First-principles data

| compound | case | functional | remark | NQCC C_Q for ¹⁷O [MHz] | quadrupole asymmetry parameter η |
|---|---|---|---|---|---|
| amorphous InGaZnO4 (cooled at 3 K/ps) | O atom (bonded to 2 In and 1 Ga; 3.78 Å from the defect) at interstitial H (charge -1; as H on metal; nearest metals Ga at 1.7 Å, Zn at 1.8 Å, Ga at 2.5 Å, In at 2.9 Å and In at 3.2 Å) | r2SCAN | such values missed their lab check; a learned potential made the glass; usually not the lowest form at this charge | 5.36 | 0.18 |